First-principles data

compound	case	functional	q_Bader(In) for one atom 2.3 Å from the defect center [e]	avg. Bader charge (2 In sites, 2.4 Å from defect center) [e]	q_Bader(In) for one atom 2.5 Å from the defect center [e]	avg. Bader charge (2 O sites, 2.6 Å from defect center) [e]	avg. Bader charge (2 O sites, 2.7 Å from defect center) [e]	q_Bader(O) for one atom 2.8 Å from the defect center [e]
bixbyite indium oxide	O vacancy (V_O), q = +2	r²SCAN	1.84	1.87	1.86	-1.27	-1.27	-1.28